According to r2SCAN+D3(BJ)-ATM, Al4 Ge2 Y3 (space group #157) has a DOS within ~0.4 eV of EF of 0.382 states/eV per atom. According to hybrid DFT (HSE06), W on the Zr site (site 2 of 2) in C5 Nb1 Zr4 (space group #139) (25% W-doped) has a DOS within ~0.4 eV of EF of 0.257 states/eV per atom. At the DFT (PBEsol) level, Sb substituting for Sn in Nb6IrSn (space group Pm-3) (1 in 4) shows a DOS within ~0.4 eV of EF of 1.050 states/eV per atom. According to hybrid DFT (HSE06), Cu substituting for Pd in Pd3AuSn2Sb6 (space group R-3) (1 in 6) has a DOS within ~0.4 eV of EF of 0.377 states/eV per atom.